Calculated properties

[transition-state theory on PBEsol] Ta adatom on Al(100) (remark: the same calculation in r2SCAN+rVV10 missed its lab check on barriers; the adatom is metastable, as it's lower once it enters or rearranges the surface; the prefactor is assumed, and may be tenfold off; only a scale, as the barrier is under 3 kT): surface exchange rate per path for the adatom at 250 °C = 1.2e+12 s⁻¹, surface exchange rate per path for the adatom at 400 °C = 2.5e+12 s⁻¹
[r2SCAN] amorphous indium-zinc oxide (2:1 In:Zn), O atom (bonded to 4 In at 2.11 to 2.24 Å) (the higher in coupling of 2 such), defect-free, quenched sample 7 (remark: such values missed their lab check; a learned potential made the glass): oxygen-17 quadrupolar coupling C_Q = 3.45 MHz, quadrupolar asymmetry = 0.26
[PBEsol on HSE06 geometries] beta-Si₃N₄ (space group P6₃/m, no. 176), Bi substituting for Si, charge 0, spin 1/2, about Cs symmetry, nucleus: Si with 4 N at 1.69 to 1.76 Å, 1.69 Å from the atom with the most spin, mean of 2 alike (remark: this charge is never the stable one): ∫(ρ↑ − ρ↓) dV over the atom's Voronoi cell = 0.004 electrons
[r2SCAN+rVV10] orthorhombic GeSe, Sn substituting for Se: Q_Bader(Sn), q = +4 = 0.76 e, Q_Bader(Sn), q = +2 = 0.66 e
[harmonic transition-state theory on rev-vdW-DF2] elementary step Mo(PF₃)₆* → Mo(PF₃)₅* + PF₃* on Mo(110) at an H precoverage of 4.6 nm⁻², 1.75 nm² cell (remark: this method missed its lab check on clean surfaces' barriers; any barrier to entering the layer is left out; only an estimate, as no saddle converged; may be too fast, as any rise to the separated fragments isn't counted): log10 of the reactive sticking probability at 300 °C, assuming no blocking by the layer = -2.4
[r2SCAN+rVV10] a 2-atom Cu cluster on TiN(111), with a full layer of F in the places of the next N, lowest form found, unreacted with the surface (remark: this method missed its lab check; the intact adatom is only metastable; an idealized termination): energy gain per atom on clustering of isolated adatoms (positive if clustering is favorable) = 1.18 eV, dissociation energy for loss of one atom as an isolated adatom = 2.37 eV
[PBEsol on HSE06 geometries] 3C-SiC (space group F-43m), B on Si's site next to C on Si's site, 3C polytype, charge 0, spin 1/2, about Cs symmetry, nucleus: B with 3 C at 1.64 Å, part of the defect, 2.61 Å from the atom with the most spin: ¹¹B Fermi contact term A_iso = 5.68 MHz, dipolar hyperfine coupling T of ¹¹B (A∥ = a_iso + 2T) = 1.75 MHz, nuclear quadrupole coupling constant of ¹¹B = 3.65 MHz, ∫(ρ↑ − ρ↓) dV over the atom's Voronoi cell = 0.030 electrons
[r2SCAN] GaAs (space group F-43m), Cd on Ga's site at the Ga core of the 90° Shockley partial, Burgers vector 1/6⟨112⟩, line along ⟨110⟩, glide plane (111), core structure: glide set, with the double-period reconstruction, one defect per 16.0 Å of line (remark: not checked against measurements; includes the potential of a charged line, which depends on the cell): (+1/-1) transition level above the bulk valence band maximum for the defect at the dislocation core = 0.53 eV
[PBEsol on r2SCAN geometries] interstitially incorporated Rh in amorphous LaAlO₃, charge -1, Fermi level at mid-gap, mean over cells' lowest sites (remark: not checked against measurements; a learned potential made the glass): E_sol vs. bulk Rh = 2.90 eV, incorporation energy relative to an isolated Rh atom = -3.77 eV
[r2SCAN+rVV10//rev-vdW-DF2] reaction SiCH₃* → CH₃* + Si* on Ni-terminated δ-Ni₂Si(100) (axes b < a < c) precovered with 2.9 PF₃ per nm², 1.05 nm² cell (remark: not checked against measurements): surface reaction energy ΔE, each adsorbate in its own cell = 0.39 eV
[ωB97M-V/SMD//B3LYP-D4 with no outer waters] [Ce(C₃H₂O₄)₂(OH)(H₂O)₂]²⁻ dianion in the aqueous phase, distorted pentagonal bipyramidal, doublet, ligand bound by 4 carboxyl O; ligand, in any protonation state: malonate: IAO net charge q(Ce) = 1.29 e, mean intrinsic atomic orbital charge per malonate ligand = -1.50 e, IAO group charge averaged over the water ligands = 0.11 e, OH ligand charge (IAO) = -0.51 e, IAO charge on the most positive H = 0.424 e, net spin population (α − β) on Ce = 1.01
[harmonic transition-state theory on optB88-vdW//rev-vdW-DF2] elementary step SiH₃Cl* → SiH₂Cl* + H* on the Si-terminated (110) surface of Mo₃Si at a preadsorbed Si coverage of 8.9 nm⁻², 1.35 nm² cell (remark: the same calculation in rev-vdW-DF2 missed its lab check on clean surfaces' barriers): lg(k_fwd/s⁻¹) at 200 °C = 6.2, lg(k_fwd/s⁻¹) at 300 °C = 7.1, lg(k_fwd/s⁻¹) at 400 °C = 7.7, log10 of the reverse rate constant in s⁻¹ at 300 °C, per site at unit coverages = 2.5, log10 of the reactive sticking probability at 300 °C = -3.9
[HSE06 on r2SCAN geometries] amorphous phase of In-Ga-Zn-O with 3:2:1 cation stoichiometry, O atom (bonded to 2 In, 1 Ga and 1 Zn; 3.95 Å from the defect) at an O vacancy holding one H (charge -1; as H on metal; the missing O was bonded to 2 In and 1 Ga; nearest metals In at 1.9 Å, In at 2.1 Å, Ga at 2.4 Å, Ga at 3.3 Å and Ga at 3.4 Å) (remark: such values missed their lab check; a learned potential made the glass; it may ionize in a larger cell; metals trap two of the electrons, and in HSE06 such forms are almost never as stable as charge +1): oxygen-17 quadrupolar coupling C_Q = -2.86 MHz
[r2SCAN] amorphous phase of In-Ga-Zn-O with 10:1:1 cation stoichiometry, O atom (bonded to 3 In; 2.80 Å from the defect) at an O vacancy holding one H (charge +1; as H on metal; the missing O was bonded to 4 In; nearest metals In at 2.1 Å, In at 2.1 Å, In at 2.5 Å, In at 2.9 Å and Zn at 3.7 Å) (remark: such values missed their lab check; a learned potential made the glass; the sign means little, as η is near 1): oxygen-17 quadrupolar coupling C_Q = 3.02 MHz, quadrupolar asymmetry = 0.93
[LDA on r2SCAN+rVV10 geometries] substrate-free Hf₀.₅Zr₀.₅O₂ film 6 cation layers thick, cut parallel to the (100) plane of the antipolar Pbca crystal, indexed on a 10.0 × 5.2 × 5.1 Å cell, Hf and Zr in alternate planes, with 3 H2O taken up on each face per 27 Å² cell (remark: not checked against measurements; some molecules are loosely bound and turn easily; sensitive to the arrangement of H): unsigned vacuum potential jump ΔV_vac between opposite faces = 0.00 eV
[r2SCAN+rVV10 + harmonic transition-state theory on rescaled r2SCAN geometries and vibrations] cubic VC (space group Fm-3m, no. 225), diffusion of interstitial B (remark: not checked against measurements; run without spin, though r2SCAN would give the crystal moments; most of the impurity would be trapped at vacancies, so a measured diffusivity would be lower): log10 diffusivity (m²/s, T = 100 °C) = -37.4, log10 diffusivity (m²/s, T = 400 °C) = -23.6, log10 diffusivity (m²/s, T = 800 °C) = -17.2, Arrhenius activation energy Ea of diffusion at 400 °C = 2.30 eV, log₁₀ of the diffusivity prefactor in m²/s at 400 °C = -6.4
[HSE06] HfO2 (space group Pca21), Al on Hf's site next to a vacancy of O, charge +2, spin 1/2, on the O site with 4 Hf at a mean 2.18 Å, about C1 symmetry (remark: the electron may be partly the host's own): combined contribution of all aluminum atoms to the net spin magnetisation = -0.01 electrons, combined contribution of all hafnium atoms to the net spin magnetisation = -0.02 electrons, combined contribution of all oxygen atoms to the net spin magnetisation = 1.03 electrons
[PBEsol + non-self-consistent spin-orbit coupling on rescaled r2SCAN geometries] PdSi (space group Pnma), free-standing 0.17 nm thick (010) film, 1 atomic layer, 300 K, current along [100] (remark: not checked against measurements; as cut, the layer is separate chains rather than a bonded sheet; partly reconstructed from the ideal cut): ballistic conductance per unit width = 2.33 G₀/nm, ballistic Landauer conductance per cross-sectional area G/A = 1.05 ×10¹⁵ S/m², specific ballistic conductance (G/A) divided by its bulk value = 1.75, CRTA conductivity divided by the bulk value at identical τ = 0.793
[r2SCAN] a-Ga₂O₃, Ga atom (bonded to 5 O; 3.76 Å from the defect) at interstitial H (charge -1; as H on metal; nearest metals Ga at 1.6 Å, Ga at 2.3 Å, Ga at 3.0 Å, Ga at 3.1 Å and Ga at 3.2 Å) (remark: such values missed their lab check; a learned potential made the glass; usually not the lowest form at this charge): quadrupole interaction constant C_Q of the ⁷¹Ga nucleus = 9.1 MHz, quadrupolar asymmetry = 0.89
[PBEsol] Ti substituting for Sc at the Al₃Sc(111)/Ta-terminated WC-type TaN(0001) coincidence interface, one solute atom per 0.87 nm², matched at 1:4 surface cells, rotated by 0°, TaN strained by -1.6% and -1.6% (remark: the same calculation in r2SCAN missed its lab check; an idealized interface, with no sites tried inside the TaN; the conductor would break within itself first): effect of solute on work of separation, per solute atom, Rice-Wang (positive = cohesion-enhancing, negative = embrittling), Al₃Sc-side fracture surface carrying the solute = 0.12 eV
[r2SCAN with HSE06 band edges] Ga7AlAs8 (space group F-43m), interstitial B, an ordered alloy, with the pure elements as reservoirs (remark: a lower state may be missing; not checked against measurements): formation energy (EF = Eg/2) = 3.96 eV, equilibrium charge state for a mid-gap Fermi level = 1 e
[ωB97X-D3(BJ)] the product complex of the gas-phase protolysis Mo(N(CH3)2)4 + N2H4 → Mo(N(CH3)2)3(NH2NH) + HN(CH3)2, singlet: H–N distance (bond formed in the reaction) = 1.02 Å, H–N Mayer BO (bond made in the reaction) = 0.91
[RPBE on r2SCAN geometries] orthorhombic NiSi (space group Pnma, no. 62), vacancy-mediated migration of Rh, starting from Rh on Si's site and a vacancy of Si, whose lowest pair has Rh moved to Ni's site, axes b < a < c, rich limits set by the pure elements or spontaneous vacancies, ignoring other compounds (remark: the same calculation in r2SCAN missed its lab check; may not be converged with the cell's size; an upper bound; diffusion in real samples may be far faster): activation energy of diffusion with equilibrium vacancies, Ni-rich = 1.27 eV, activation energy of diffusion with equilibrium vacancies, Si-rich = 2.20 eV
[HSE06 (partly with r2SCAN force constants) + T-matrix] zinc-blende Ge₀.₅Si₀.₅ (space group F-43m, no. 216), Ta substituting for Ge, ordered model, charge -1, 2 unpaired electrons (remark: not checked against measurements; leaves out scattering by the defect's spin or reorientation; from a small supercell, whose images affect the defect strongly; the real, disordered material conducts heat much less well): f_res,min from the phonon scattering phase shifts, sharp or broad resonance = 2.1 THz
[r2SCAN+rVV10] one Cl atom on free-standing monolayer 1H-WSe₂ lacking two Se atoms, one from each face and as near each other as possible, at the transition state for passing through (remark: bonds of the sheet break open): net spin moment = 1 μB, m_opp,max within the PAW sphere = 0.21 μB, largest site-projected magnetic moment, absolute value within its PAW sphere = 0.23 μB
[B2GP-PLYP-D3(BJ)//ωB97X-D3(BJ)] gas-phase dissociative ionization e⁻ + Se(NH2)(NHtBu) → Se(NHtBu)⁺ + NH2 + 2 e⁻ (remark: not checked against measurements): thermodynamic threshold (T = 0 K) = 9.80 eV
[r2SCAN-D4/SMD//B3LYP-D4] reaction in water of the OH⁻ anion with the silicon nitride model compound SiF₃-NHSiH₃ to break the Si–N bond, 1 further explicit water, etchant at 1 mol/L, associative path (remark: this method missed its lab check; with so few waters the separated reactants lie too high, so the etchant seems too reactive): reactant-complex free energy at 25 °C, referenced to the free reactants = -29.0 kJ/mol, Gibbs activation energy ΔG‡ of TS1 measured from the separate reactants (2 H transfers with formation of the Si-O bond, 25 °C) = 9.5 kJ/mol, ΔGIM relative to the sum of the isolated reactants (adduct intermediate, T = 25 °C) = -103.2 kJ/mol, free energy of the second transition state (Si–N bond breaking and 2 hydrogen transfers) with respect to the isolated reactants at 25 °C = -43.6 kJ/mol, relative free energy of the product complex (PC) at 25 °C, with the sum of the isolated reactants set to zero = -121.4 kJ/mol
[HSE06 ΔSCF] a-SiO₂ on (001)-oriented β-Ga₂O₃, O atom (bonded to 2 Si at 1.61 to 1.62 Å with an angle of 136°; 6.1 Å into the amorphous SiO2 from the interface) in a stack (remark: atoms' shifts narrowly missed their lab check; one small model of the interface; includes this model's interface dipole): O 1s photoemission peak shift on the binding-energy scale, measured from the mean position inside the β-Ga₂O₃ = 1.06 eV
[DD-PBE0 on r2SCAN geometries] interstitial Ag atom in organosilicate glass (SiCOH) with 25% CH₂ bridges, charge -1, Fermi level at mid-gap, mean over cells' lowest sites (remark: not checked against measurements; the glass is a bond-switching model): incorporation energy relative to an isolated Ag atom = 1.41 eV
[RPBE] cubic Co (space group Fm-3m, no. 225), Br interstitial, ferromagnetic, another low site, Br takes a site of Co and pushes that atom out, Br next to 9 Co, host Co displaced off the lattice sites, 0.48 Å from the nearest ideal Co site: nearest Br–Co separation = 2.26 Å
[rev-vdW-DF2] subsurface interstitial H under the Cu(100) surface, the most weakly bound atom of an adsorbed layer of 10.2 H atoms/nm² (6 per cell), with the others left on the surface, most stable site 2.15 to 4.3 Å deep (remark: metastable, as a structure with another adatom moved lies lower): perpendicular height of hydrogen measured from the outermost atoms of the clean surface = -3.41 Å, minimum H–Cu interatomic distance = 1.79 Å, minimum separation between this H and the remaining H adatoms = 5.38 Å, Bader charge of the hydrogen atom = -0.22 e
[r2SCAN] cubic TaC (space group Fm-3m, no. 225), Ga substituting for Ta (remark: not checked against measurements): defect formation energy of dissolved Ga, chemical potentials fixed by bulk Ga and bulk Ta = 3.79 eV